DFT results

## TaRb3Te5 (P-62m)
r2SCAN+rVV10 results
volume: 36.1 Å³/atom

## RhOCl (Pmmn)
optB86b-vdW results
volume: 16.3 Å³/atom

## BiGeTaO6 (P-1)
r2SCAN+rVV10 results
volume: 12.9 Å³/atom

## Sn4AuRb4Cs (I-4)
r²SCAN results
volume: 45.0 Å³/atom